Computed values

Within PBE-D4, STF-framework SiO₂ at a temperature of 309 K and a pressure of 1 bar (10% SF6 in N2, emptied to 0.02 bar) is found to have a share released of 0.407 %.